DFT results

Li8SiGeO8 in Amm2, +0.8% uniaxial strain along [010]
functional: DFT-PBEsol
a: 5.949 angstrom
b lattice parameter: 7.729 angstrom
lattice parameter c: 7.297 angstrom
theoretical density: 2.813 g/cm³
mean nearest-neighbour (NN) spacing: 1.811 angstrom
shortest Si–X distance (X in the first shell): 1.652 angstrom

TaSnS4, two-dimensional structure, uniaxial strain ε_yy = -1.5%, y in-plane and ⊥ shortest lattice vector
functional: DFT-PBEsol
near-Fermi-level density of states (DOS, window half-width ≈ 0.2 eV): 0.421 states/eV per atom
ΔE vs. the undeformed cell: 2.116 meV atom⁻¹
in-plane uniaxial stress (+ tensile, − compressive): -1.149 N/m